Task: estimate the r2SCAN+SOC result for YRhAl5 (P4/mmm).
Answer: DOS near E$_F$ (about ±0.4 eV) 0.259 states/eV per atom

Q: What does DFT (PBEsol) give for Co-site Al (6-fold site) in Zr$_4$Co$_7$Ge$_6$ (Im-3m, no. 229) (1-in-14 replacement)?
A: The DOS near E$_F$ (about ±0.4 eV) is 0.655 states/eV per atom.

Task: estimate the DFT (r2SCAN) result for ScCu$_5$ (F-43m, no. 216).
Answer: DOS near E$_F$ (about ±0.4 eV) 0.517 states/eV per atom

Task: estimate the PBEsol+D3(BJ) result for NiAs-type AlP (P63/mmc).
Answer: DOS near E$_F$ (about ±0.4 eV) 0.186 states/eV per atom

Q: What does DFT (PBEsol) give for neutral interstitial boron in orthorhombic UFe2B6 (Immm) (supercell size: 27 atoms)?
A: The DOS near E$_F$ (about ±0.4 eV) is 0.753 states/eV per atom, the spin polarisation near the Fermi level is 19.38 %, the M$_{tot}$ per cell is 2.849 μ_B and the highest spin magnetic moment among all atomic sites is 1.036 μ_B.

Q: What does DFT (r2SCAN) give for ordered Zr$_{0.5}$Ti$_{1.5}$NbSb (I4mm, no. 107)?
A: The DOS near E$_F$ (about ±0.4 eV) is 0.732 states/eV per atom, the arithmetic mean of the Voigt and Reuss shear moduli is 66.67 GPa, the VRH Young's modulus is 171.2 GPa, the mixing enthalpy with respect to P4/mmm Ti$_2$NbSb and P4/mmm Zr$_2$NbSb is 26.43 meV per atom, the Poisson's ratio (Hill) is 0.284 and the isotropic aggregate V$_P$ is 5.503 km s⁻¹.

Q: What does optPBE-vdW give for Ti substituting for Ta (next to 7 Al, 5 Cu, 1 Ta and 3 W) in Ta3WCu4Al4 (Cm) (1 in 9)?
A: The DOS near E$_F$ (about ±0.4 eV) is 0.481 states/eV per atom.

Task: estimate the hybrid DFT (HSE06) result for a neutral V-on-Ge antisite in Ti2VSi2Ge (Cmmm) (36-atom cell).
Answer: DOS near E$_F$ (about ±0.4 eV) 0.489 states/eV per atom

Task: estimate the OFR2 result for Si-site Co in NiSi (Pmmn, no. 59) (with 12.5% cobalt).
Answer: DOS near E$_F$ (about ±0.4 eV) 0.367 states/eV per atom, spin polarisation near the Fermi level -5.77 %, M$_{tot}$ per cell 1.501 μ_B and highest spin magnetic moment among all atomic sites 1.079 μ_B

Q: What does PBEsol+D3(BJ) give for InB$_3$P$_2$As$_2$ (Amm2, no. 38)?
A: The DOS near E$_F$ (about ±0.4 eV) is 0.064 states/eV per atom.

Q: What does DFT (r2SCAN) give for Ba$_2$AuSb (P4/mmm, no. 123)?
A: The DOS near E$_F$ (about ±0.4 eV) is 0.327 states/eV per atom.

Q: What does DFT (PBEsol) give for Zr5TaGe4 (P4/m)?
A: The DOS near E$_F$ (about ±0.4 eV) is 0.624 states/eV per atom.

Q: What does DFT (r2SCAN) give for a neutral N vacancy (next to 3 Nb and 3 Y) in YNbN$_2$ (Pnma, no. 62) (32 atoms per supercell)?
A: The DOS near E$_F$ (about ±0.4 eV) is 0.313 states/eV per atom.

Q: What does r2SCAN+SOC give for In$_7$As$_2$Sb$_5$ (C2/m, no. 12)?
A: The DOS near E$_F$ (about ±0.4 eV) is 0.489 states/eV per atom.

Q: What does r2SCAN+SOC give for a neutral Ru vacancy (site 1 of 4) in Ta2WRu9 (P4/mmm) (48-atom cell)?
A: The DOS near E$_F$ (about ±0.4 eV) is 1.014 states/eV per atom.

Task: estimate the DFT (PBEsol) result for a neutral Co vacancy (site 1 of 6) in Ta2NbMoCo12 (C2) (32-atom cell).
Answer: DOS near E$_F$ (about ±0.4 eV) 1.039 states/eV per atom

Task: estimate the TM result for Ni$_6$CuAl$_5$ (C2/m, no. 12).
Answer: DOS near E$_F$ (about ±0.4 eV) 0.532 states/eV per atom

Q: What does DFT (PBEsol) give for Mg-site In in Ca$_4$MgAu (F-43m, no. 216) (1-in-4 replacement)?
A: The DOS near E$_F$ (about ±0.4 eV) is 0.903 states/eV per atom.

Q: What does DFT (r2SCAN) give for a neutral Pt interstitial in Pt2NiCuAl6 (P3m1) (30-atom cell)?
A: The DOS near E$_F$ (about ±0.4 eV) is 0.201 states/eV per atom.

Q: What does hybrid DFT (HSE06) give for Pd-site Pt (12-fold site) in Pd$_8$AuSn$_6$ (R-3, no. 148) (1-in-16 replacement)?
A: The DOS near E$_F$ (about ±0.4 eV) is 0.322 states/eV per atom.

Task: estimate the hybrid DFT (HSE06) result for the neutral Zr self-interstitial in HfZrSnN (P-6m2, no. 187) (32 atoms per supercell).
Answer: DOS near E$_F$ (about ±0.4 eV) 0.352 states/eV per atom

Task: estimate the hybrid DFT (HSE06) result for Sr-site Eu in SrCu$_4$Sn$_2$ (I4/mcm, no. 140) (1-in-4 replacement).
Answer: DOS near E$_F$ (about ±0.4 eV) 0.239 states/eV per atom, spin polarisation near the Fermi level -0.36 %, M$_{tot}$ per cell 7.002 μ_B and highest spin magnetic moment among all atomic sites 6.986 μ_B

Q: What does HSE03 give for Pd$_2$AuSn (P4/mmm, no. 123)?
A: The DOS near E$_F$ (about ±0.4 eV) is 0.421 states/eV per atom.

Task: estimate the r2SCAN+rVV10 result for a neutral N interstitial in ZrTiV2Si8 (P1) (36-atom cell).
Answer: DOS near E$_F$ (about ±0.4 eV) 0.414 states/eV per atom

Q: What does GAM give for Hf3ZrP3O (Imma)?
A: The DOS near E$_F$ (about ±0.4 eV) is 0.521 states/eV per atom.

Q: What does DFT (r2SCAN) give for Hf$_6$RuIn$_2$ (P-62m, no. 189)?
A: The DOS near E$_F$ (about ±0.4 eV) is 0.941 states/eV per atom.

Task: estimate the hybrid DFT (HSE06) result for a neutral Sc vacancy (next to 2 Se) in Sc$_6$Te$_2$Se (C2/m, no. 12) (27 atoms per supercell).
Answer: DOS near E$_F$ (about ±0.4 eV) 0.555 states/eV per atom

Q: What does r2SCAN+rVV10 give for Ir-site Ni in ordered Sr$_{0.5}$Ca$_{0.5}$IrSi (P4mm, no. 99) (1-in-8 replacement)?
A: The DOS near E$_F$ (about ±0.4 eV) is 0.457 states/eV per atom.

Task: estimate the DFT (PBEsol) result for vanadium-site Ti in VMnCoSi (F-43m, no. 216) (1-in-8 replacement).
Answer: DOS near E$_F$ (about ±0.4 eV) 0.834 states/eV per atom, spin polarisation near the Fermi level 41.75 %, M$_{tot}$ per cell 6.402 μ_B and highest spin magnetic moment among all atomic sites 0.688 μ_B

Task: estimate the DFT (LDA) result for C15 NbCo$_2$ (Fd-3m, no. 227).
Answer: DOS near E$_F$ (about ±0.4 eV) 1.524 states/eV per atom

Q: What does DFT (LDA) give for S-site P (next to 3 Al and 1 Zn) in ZnAl$_5$S$_8$ (F-43m, no. 216) (1-in-32 replacement)?
A: The DOS near E$_F$ (about ±0.4 eV) is 0.146 states/eV per atom.

Q: What does r2SCAN+SOC give for neutral Ba on the Sr site in Ba$_2$SrAg$_2$ (P4/mbm, no. 127) (30 atoms per supercell)?
A: The DOS near E$_F$ (about ±0.4 eV) is 0.774 states/eV per atom.